According to scalar-relativistic LDA, an isolated pair of neutral V and Rb atoms (lowest electronic state found, relative to the separate atoms) (remark: not checked against measurements) has a pair interaction energy at an interatomic distance of 0.6 Å of 825.7 eV, a pair interaction energy at an interatomic distance of 0.7 Å of 501.3 eV, a pair interaction energy at an interatomic distance of 0.8 Å of 309.9 eV, a pair interaction energy at an interatomic distance of 0.9 Å of 192.5 eV, a pair interaction energy at an interatomic distance of 1 Å of 123.4 eV and a pair interaction energy at an interatomic distance of 1.1 Å of 80.18 eV. At the r²SCAN-D4//ωB97X-D3(BJ) level, the gas-phase dissociative electron attachment e⁻ + SbH2(OMe) → SbH2⁻ + OCH3 (remark: not checked against measurements) shows a 0 K thermochemical limit for the reaction of 1.23 eV. At the rev-vdW-DF2 with HSE06 band edges level, S at the Sb position in InSb (indium antimonide) (using elemental reference phases for the atomic chemical potentials) (remark: an unsure finite-size correction; not checked against measurements) shows a midgap formation energy of -0.76 eV and an equilibrium charge state for a mid-gap Fermi level of 1 e. According to r²SCAN-D4//ωB97X-D3(BJ), the gas-phase dissociative ionization e⁻ + InCl2(Me-amd) → InCl2 + Me-amd⁺ (rearranged) + 2 e⁻ (Me-amd: N,N'-dimethylacetamidinato) (remark: not checked against measurements) has a 0 K thermochemical limit for the reaction of 11.52 eV.